Calculated properties

Crystal & System & Method & Remark & Stable charge state at the VBM of amorphous InGaZnO4 [e] & Thermodynamically stable charge state for EF at the a-InGaZnO4 CBM [e] \\
\hline
complex of one oxygen vacancy and 2 hydrogen atoms near the a-Al2O3/a-InGaZnO4 interface & a-InGaZnO4 side of interface 1, d = 0.2 Å & HSE06 & one site in one model; shallow levels aren't counted; the passivant doesn't stay bonded at the defect; its depth differs with its charge & 4 & 2 \\
an O vacancy with added NH near the interface of amorphous SiO2 on amorphous InGaZnO4 & 5.6 Å into the amorphous SiO2 from interface 1 & HSE06 & one site in one model; shallow levels aren't counted & 2 & 0.00 \\